{"compound": "CF3CHO* → CF3CO* + H* on Ir(111) precovered with 3.9 N/nm²", "system": "A = 1.03 nm²", "method": "harmonic transition-state theory on rev-vdW-DF2", "remark": "this method missed its lab check on clean surfaces' barriers", "log10(kf/s⁻¹) at 200 °C": 12.1, "log10(kf/s⁻¹) at 300 °C": 12.2, "log10(kf/s⁻¹) at 400 °C": 12.2, "base-10 logarithm of the per-site reverse rate constant in s⁻¹ at 300 °C and unit coverages": 6.9}